Computed values

single Nb atom on S-deficient freestanding monolayer 1T-PtS2, with a closest pair of S atoms removed from the top and bottom surfaces, at its landing site
functional: r2SCAN+rVV10
q_Bader(Nb): 1.36 e
Hirshfeld spin moment of Nb: 0.98 μ_B
M_tot: 1 μ_B
distance of closest approach between Nb and Pt atoms: 2.43 Å

W2C (ditungsten carbide) (#162), Nb diffusion by exchange with a vacancy, replacing tungsten, with a tungsten-site vacancy as its partner
functional: r²SCAN
QB(Nb, TS) from Bader charge analysis: 1.36 e
m_Nb at the TS: 0 μ_B
transition-state relaxation volume: 0.3 Å^3
d_min(Nb-C) at the TS: 2.12 Å